Computed values

Task: estimate the PBE result for ordered Hf₀.₂₅Zr₀.₇₅O₂ [#38] (+1.5% biaxial strain in the (001) plane).
Answer: maximum first-shell bond length around hafnium 2.082 Å and strain component in the direction normal to (001) -0.563 %